According to AM05, hexagonal Na3Sb (space group P63/mmc) has a theoretical electronic band gap of 0.41 eV. In experiments on it, the band gap is 1.1 eV (hexagonal, n-type photocathode).
At the PBE0 level, manganese germanium diarsenide (space group I4̄2d, #122) shows a formation enthalpy of -0.24 eV per atom.
At the RPBE level, TaMn₂ (space group P6₃/mmc, #194) shows a lattice parameter along the a axis of 4.849 Å and a lattice constant c of 7.988 Å. Measurements on it find a = 4.852, c = 7.911 Å (MgZn2 type (C14)).
According to RPBE, alpha-zirconium (space group P6₃/mmc, #194) has a lattice parameter along the a axis of 3.260 Å and a lattice constant c of 5.206 Å. In the lab, it shows a = 3.22, c = 5.123 Å (hcp).
At the HISS level, trigonal tellurium (at the r2SCAN+rVV10 geometry) shows a theoretical minimum direct energy gap of 0.86 eV. When it is measured, the band gap is 0.33 eV (298 K).
According to RPBE, V₂CAs MAX phase has a longitudinal velocity of sound of 7.20 km/s, a transverse elastic wave velocity of 4.10 km/s and a Debye temperature of 587 K. As measured, V2CAs (P63/mmc) has a Debye temperature of 444 K (211 MAX phase, calorimetric).
According to OFR2, vanadium metal (space group Im3̄m, #229) has a bulk modulus K of 197 GPa. When it is measured, the bulk modulus is 154 GPa (isothermal, K' fixed at ultrasonic value, high-pressure X-ray diffraction).
According to r2SCAN meta-GGA, Li₂In₂SiS₆ (space group Cc, #9) has a formation enthalpy of -1.04 eV per atom.